We ran PBEsol on Ni6FeCr (No. 123) and found that its density of states within about 0.4 eV of the Fermi level is 1.133 states/eV per atom, its spin polarisation near the Fermi level is 5.95 % and its largest spin moment on one atom is 2.954 μB.

We ran r2SCAN+D3(BJ) on neutral interstitial H (H_i) in MgCa5 (No. 187) (supercell size: 24 atoms) and found that its density of states within about 0.4 eV of the Fermi level is 1.026 states/eV per atom.

When Te replacing Sb (Te_Sb) in Ag2GeSbS4 (No. 31) (1/4 substitution) is calculated with r²SCAN, the density of states within about 0.4 eV of the Fermi level is 0.121 states/eV per atom.

We ran r²SCAN on Ag replacing Cu (Ag_Cu) (7-fold site) in BiCuSr (No. 160) (1/8 substitution) and found that its density of states within about 0.4 eV of the Fermi level is 0.173 states/eV per atom.

We ran PBEsol on the neutral Zn vacancy (V_Zn) in Sn2Zn2La3 (No. 71) (supercell size: 35 atoms) and found that its density of states within about 0.4 eV of the Fermi level is 0.915 states/eV per atom.

When a neutral Zr vacancy in Zr2AuC (P63/mmc) (32-atom cell) is calculated with HSE06, the density of states within about 0.4 eV of the Fermi level is 0.559 states/eV per atom.

When a neutral W-on-Rh antisite (W_Rh) in RhIr2W (No. 38) (supercell size: 32 atoms) is calculated with r2SCAN+D3(BJ)-ATM, the density of states within about 0.4 eV of the Fermi level is 0.551 states/eV per atom.

We ran AM05 on Ga3Ni4Sc4Si (No. 10) and found that its density of states within about 0.4 eV of the Fermi level is 0.764 states/eV per atom.

We ran SCAN+rVV10 on B8 AlAs and found that its density of states within about 0.4 eV of the Fermi level is 0.183 states/eV per atom.

When Mg substituting for In in AuAgIn (I4mm) (20% Mg) is calculated with r²SCAN, the density of states within about 0.4 eV of the Fermi level is 0.289 states/eV per atom.

We ran HISS on Pt substituting for Cu in ScAgCuIn (F-43m) (1 in 8) and found that its density of states within about 0.4 eV of the Fermi level is 0.280 states/eV per atom.

We ran PBEsol on P replacing O (P_O) in rhombohedral BiBaO3 (1/18 substitution) and found that its density of states within about 0.4 eV of the Fermi level is 0.185 states/eV per atom.

We ran LDA on AlV2C MAX phase (No. 194) and found that its density of states within about 0.4 eV of the Fermi level is 0.557 states/eV per atom.

When Pb substituting for Bi in Pd6CuBi (P4/mmm) (1 in 4) is calculated with HISS, the density of states within about 0.4 eV of the Fermi level is 0.546 states/eV per atom.

When Al replacing Ge (Al_Ge) in MoTiSiGe (No. 25) (1/8 substitution) is calculated with r²SCAN, the density of states within about 0.4 eV of the Fermi level is 0.578 states/eV per atom.

We ran BEEF-vdW on Sc6NiGa5 (Cmmm) and found that its density of states within about 0.4 eV of the Fermi level is 0.691 states/eV per atom.

We ran HSE06 on Fe replacing In (Fe_In) (9-fold site) in In3La5O (No. 69) (1/12 substitution) and found that its density of states within about 0.4 eV of the Fermi level is 0.647 states/eV per atom.

We ran vdW-DF on Nb replacing Ta (Nb_Ta) in Mo3W2Ta3 (No. 166) (1/12 substitution) and found that its density of states within about 0.4 eV of the Fermi level is 0.559 states/eV per atom.

We ran OFR2 on vanadium replacing Nb (site 1 of 4) in IrWNb6 (No. 38) (1/24 substitution) and found that its density of states within about 0.4 eV of the Fermi level is 0.749 states/eV per atom.

We ran PBEsol on Sr6N2OF3 (No. 12) and found that its density of states within about 0.4 eV of the Fermi level is 0.250 states/eV per atom, its shear modulus (Hill average) is 34.33 GPa, its Young's modulus (Hill average) is 83.90 GPa, its Poisson's ratio (Hill average) is 0.222, its longitudinal speed of sound in a polycrystal is 4.487 km/s and its transverse speed of sound in a polycrystal is 2.682 km/s.

When Cu2Sb-type AlMnGe (No. 129) is calculated with HSE06, the density of states within about 0.4 eV of the Fermi level is 0.308 states/eV per atom, the spin polarisation near the Fermi level is -34.20 % and the largest spin moment on one atom is 3.508 μB. In the lab, AlMnGe (P4/nmm) shows an ordered moment of 1.7 μB (Cu2Sb type, for Mn, M(I) site).

We ran PBEsol on the neutral Sn vacancy (V_Sn) (next to 4 Ge) in Sn3Ge8Si (No. 25) (supercell size: 24 atoms) and found that its density of states within about 0.4 eV of the Fermi level is 0.277 states/eV per atom.

We ran r2SCAN+SOC on a neutral Cu vacancy (13-fold site) in Au4Cu3 (I4/mmm) (35-atom cell) and found that its density of states within about 0.4 eV of the Fermi level is 0.299 states/eV per atom.

When Co replacing Mn (Co_Mn) in G-phase Al12Mn (1/4 substitution) is calculated with vdW-DF2, the density of states within about 0.4 eV of the Fermi level is 0.338 states/eV per atom.

We ran optB88-vdW on a neutral Pd interstitial in PdIn2 (I4/mcm) (24-atom cell) and found that its density of states within about 0.4 eV of the Fermi level is 0.409 states/eV per atom.

We ran r²SCAN on a neutral O vacancy in Ba2CaFeO6 (Fm-3m) (30-atom cell) and found that its density of states within about 0.4 eV of the Fermi level is 0.320 states/eV per atom, its spin polarisation near the Fermi level is -61.65 %, its net spin moment of the cell is 10 μB and its largest spin moment on one atom is 2.446 μB.

We ran HSE06 on a neutral Sn-on-Pd antisite (Sn_Pd) (site 3 of 4) in BiSn2Pd9 (No. 123) (supercell size: 24 atoms) and found that its density of states within about 0.4 eV of the Fermi level is 0.435 states/eV per atom.

When Rh5VHf2 (No. 55) is calculated with HSE06, the density of states within about 0.4 eV of the Fermi level is 0.438 states/eV per atom.

We ran HSE06 on Sn5Au2Sr5 (No. 12) and found that its density of states within about 0.4 eV of the Fermi level is 0.424 states/eV per atom.

We ran HISS on the neutral Ta vacancy (V_Ta) in Mo2W5Ta (No. 55) (supercell size: 32 atoms) and found that its density of states within about 0.4 eV of the Fermi level is 0.405 states/eV per atom.

When the neutral Se vacancy (V_Se) (site 1 of 6) in Sn3TaS2Se6 (No. 156) (supercell size: 48 atoms) is calculated with r²SCAN (remark: doubtful: the average over energy may be far from the value at the Fermi level itself, and can even change the other way), the density of states within about 0.4 eV of the Fermi level is 0.144 states/eV per atom.

We ran PBEsol on Fe replacing Mn (Fe_Mn) in Ni2In-type CoMnGe (Fe doping level: 8.33%) and found that its density of states within about 0.4 eV of the Fermi level is 0.806 states/eV per atom, its spin polarisation near the Fermi level is -15.17 %, its net spin moment of the cell is 34.05 μB and its largest spin moment on one atom is 2.654 μB.